Within scalar-relativistic LDA, an isolated pair of neutral Al and Cr atoms (lowest electronic state found, relative to the separate atoms) (remark: not checked against measurements) is found to have a pair potential V(r) at r = 1 Å of 61.99 eV, a pair potential V(r) at r = 1.1 Å of 38.35 eV, a pair potential V(r) at r = 1.2 Å of 24.16 eV, a pair potential V(r) at r = 1.3 Å of 15.46 eV, a pair potential V(r) at r = 1.4 Å of 9.967 eV and a pair potential V(r) at r = 1.5 Å of 6.409 eV. Within harmonic transition-state theory on optB88-vdW//rev-vdW-DF2, the surface reaction C2(ad) → 2 C(ad) on the Mo3Si(110) slab terminated by Si atoms (remark: the same calculation in rev-vdW-DF2 missed its lab check on barriers) is found to have a log10(k1/s⁻¹), forward step, T = 200 °C of -5.4, a log10(k1/s⁻¹), forward step, T = 300 °C of -2.2, a log10(k1/s⁻¹), forward step, T = 400 °C of 0.1 and a log10 of the site-normalized backward rate constant in s⁻¹ at unit coverages, 300 °C of 10.0. Within r²SCAN, an O atom (bonded to 2 In and 1 Zn; to 3 In and 1 Zn without the defect; 3.46 Å from the defect) at an O vacancy (charge +2; the missing O was bonded to 1 In and 3 Zn; nearest metals Zn at 2.0 Å, In at 2.2 Å, Zn at 2.4 Å, Zn at 2.7 Å and Zn at 3.3 Å) in amorphous InGaZnO4 (remark: such values missed their lab check; a learned potential made the glass; includes a lasting rearrangement of the glass) is found to have a C_Q (e²qQ/h) of ¹⁷O of 4.10 MHz and an electric-field-gradient (EFG) asymmetry η of 0.69. Hf at the C position in 3C-silicon carbide [F-43m, #216] (charge +2, Hf relaxed off the site, like an interstitial beside a vacancy) was studied in r²SCAN, where its on-site spring constant k_min of hafnium in the most compliant direction equals 27.1 eV/Å², its on-site IFC of Hf (intermediate axis) equals 38.9 eV/Å² and its maximum principal value of the onsite force-constant tensor Φii of the hafnium atom equals 38.9 eV/Å². Within LAK on r2SCAN geometries, an In atom (neighbours O at 2.08, 2.08, 2.12, 2.15 and 2.33 Å; nearest metal Ga at 3.00 Å; 4.99 Å from the defect) at an O vacancy (charge +1; the missing O was bonded to 1 In and 2 Zn; nearest metals Zn at 1.5 Å, In at 2.0 Å, Zn at 2.6 Å, Zn at 3.3 Å and Zn at 3.4 Å) in amorphous mixed oxide of indium, gallium and zinc in the atomic proportions 2:1:3 (remark: not checked against measurements; a learned potential made the glass; it may ionize in a larger cell; the isotropic part lacks core polarization; this form is never the stable one in HSE06) is found to have a ¹¹⁵In isotropic hyperfine coupling constant of 84.0 MHz, a smallest-magnitude eigenvalue of the In-115 hyperfine matrix of 81.0 MHz, a middle eigenvalue of the In-115 hyperfine matrix (ordered by magnitude) of 82.0 MHz and a largest-magnitude principal value of the ¹¹⁵In hyperfine tensor of 88.0 MHz. Within harmonic transition-state theory on RPBE//rev-vdW-DF2, the elementary step SiF2I2* + * → SiFI2* + F* on NiSi2(111) with Si termination (remark: only an estimate, as no saddle converged) is found to have a log10 of the site-normalized backward rate constant in s⁻¹ at unit coverages, 300 °C of -0.5 and a log10 of the reaction probability per gas-surface collision at 300 °C of -13.5. Within r2SCAN+rVV10, polar orthorhombic (Pca21) ZrO2 with Gd on 6.25% of the cation sites, Ti on 3.12% of the cation sites and compensating vacancies on 1.56% of the O sites (stress-free, one quasi-random Zr29Gd2TiO63 cell) is found to have a ρ of 6.082 g/cm3 and an ω_eff of the polar phonons of 285 1/cm. β-Ga2O3:Ta (C2/m) with [Ta] = 1.6×10²¹ cm⁻³ (4.17% of the Ga sites) (periodic array of neutral dopants, site beside 6 O, at the undoped r2SCAN lattice, no spin-orbit coupling) was studied in HSE06 on r2SCAN geometries (remark: not checked against measurements), where its calculated bandgap of the undoped material equals 4.149 eV.